First-principles data

r2SCAN+U gives Ba$_2$NdMoO$_6$ (P$\bar{1}$) a bulk modulus of 135 GPa. DFT-r2SCAN gives Mn$_2$Au (I4/mmm) a bulk modulus of 112 GPa. DFT-r2SCAN gives Pd$_6$Ga$_2$As (P$\bar{6}$2m) a bulk modulus of 162 GPa. DFT-r2SCAN gives CuAgZn$_4$ (P4/mmm) a bulk modulus of 111 GPa.